DFT results

We ran r2SCAN on r2SCAN+rVV10 geometries on a free-standing (001) slab of monoclinic (P21/c) HfO2 with 6 cation layers (2×1 cell, bare, doped with 1 Si for Hf per 53 Å² cell, dopants in the outermost cation layer) (remark: not checked against measurements; includes a lasting rearrangement of the host) and found that its solution energy (taking up α-cristobalite and giving off monoclinic HfO2) is -0.343 eV per Si and its change on doping in the vacuum-level step (face near the dopants minus far face) is 0.85 eV.